First-principles data

Q: What does PBE+D3(BJ) give for Sb2TeSe in P3m1, no. 156 ((0001) plane strained biaxially by +1%)?
A: The strain normal to the (0001) plane is -1.139 %.